Simulation summary

Within DFT (r2SCAN), SrCaMg2Sn2 (space group P-3m1) is found to have an imaginary part of the interband dielectric function at 0.5 eV of 0.73, an imaginary part of the interband dielectric function at 0.75 eV of 3.0, an imaginary part of the interband dielectric function at 1 eV of 3.6, an imaginary part of the interband dielectric function at 1.25 eV of 6.9, an imaginary part of the interband dielectric function at 1.5 eV of 12 and an imaginary part of the interband dielectric function at 2 eV of 26.
Within DFT (r2SCAN), InAu$_{5}$Sr (space group I$\bar{4}$m2) is found to have an imaginary part of the interband dielectric function at 3 eV of 7.1 and an imaginary part of the interband dielectric function at 5 eV of 4.5.
AlIn$_{4}$Ag$_{3}$Sr$_{2}$ (space group P$\bar{4}$m2) was studied in DFT (r2SCAN), where its imaginary part of the interband dielectric function at 3 eV equals 11 and its imaginary part of the interband dielectric function at 5 eV equals 3.9.
NiTaTe$_{2}$ (space group Pmna) was studied in r2SCAN+rVV10, where its imaginary part of the interband dielectric function at 3 eV equals 11 and its imaginary part of the interband dielectric function at 5 eV equals 9.8.
NiPaBN (space group P4/nmm) was studied in DFT (r2SCAN), where its imaginary part of the interband dielectric function at 3 eV equals 12 and its imaginary part of the interband dielectric function at 5 eV equals 5.9.
Within DFT (r2SCAN), PdNi$_{8}$P$_{2}$ (space group P$\bar{1}$) is found to have an imaginary part of the interband dielectric function at 0.5 eV of 111, an imaginary part of the interband dielectric function at 0.75 eV of 67, an imaginary part of the interband dielectric function at 1 eV of 46, an imaginary part of the interband dielectric function at 1.25 eV of 33, an imaginary part of the interband dielectric function at 1.5 eV of 25 and an imaginary part of the interband dielectric function at 2 eV of 18.
AgZnGa (space group C2/m) was studied in DFT (r2SCAN), where its imaginary part of the interband dielectric function at 0.5 eV equals 78, its imaginary part of the interband dielectric function at 0.75 eV equals 72, its imaginary part of the interband dielectric function at 1 eV equals 50, its imaginary part of the interband dielectric function at 1.25 eV equals 32, its imaginary part of the interband dielectric function at 1.5 eV equals 24 and its imaginary part of the interband dielectric function at 2 eV equals 18.
Ga$_{3}$Ag$_{2}$Ca (space group P6/mmm) was studied in DFT (r2SCAN), where its imaginary part of the interband dielectric function at 0.5 eV equals 34, its imaginary part of the interband dielectric function at 0.75 eV equals 25, its imaginary part of the interband dielectric function at 1 eV equals 59, its imaginary part of the interband dielectric function at 1.25 eV equals 38, its imaginary part of the interband dielectric function at 1.5 eV equals 20 and its imaginary part of the interband dielectric function at 2 eV equals 10.
Within r2SCAN+rVV10, CuRhBa$_{2}$ (space group P6$_{3}$/mmc) is found to have an imaginary part of the interband dielectric function at 3 eV of 7.4 and an imaginary part of the interband dielectric function at 5 eV of 2.9.
Sc$_{3}$YP$_{4}$ (space group Cmmm) was studied in DFT (r2SCAN), where its imaginary part of the interband dielectric function at 3 eV equals 11 and its imaginary part of the interband dielectric function at 5 eV equals 8.7.
Al$_{2}$AuTc (space group P4/mmm) was studied in DFT (r2SCAN), where its imaginary part of the interband dielectric function at 3 eV equals 10 and its imaginary part of the interband dielectric function at 5 eV equals 10.
Within DFT (r2SCAN), PtY$_{4}$PS$_{2}$ (space group P2/m) is found to have an imaginary part of the interband dielectric function at 3 eV of 7.5 and an imaginary part of the interband dielectric function at 5 eV of 7.2.